Simulation summary

Task: estimate the r2SCAN+rVV10 result for VSn2PtS8 [P-3m1] (spins alternating (10-10) planes).
Answer: density 4.924 g/cm³ and mean distance to the nearest neighbour 2.472 Å

Task: estimate the DFT-PBEsol result for Co₂Pt₇ [P3̄1m].
Answer: density 19.26 g/cm³, mean distance to the nearest neighbour 2.654 Å, lattice constant a 4.714 Å, lattice constant c 6.647 Å and mean distance from the Pt site to its 12 nearest neighbours 2.729 Å